Computed values

1. Al2InGaO6 (P-6m2), on the lattice of Sc2InGaO6: SCAN theoretical VBM–CBM gap 1.93 eV